{"formula": "P-6m2 GaSe(0001) on Fm-3m ZrO2(111)", "xc": "r2SCAN+rVV10", "work of separation [J m⁻²]": 0.430, "shortest film–substrate distance [angstrom]": 3.34, "interface dipole potential step ΔV [eV]": -0.622}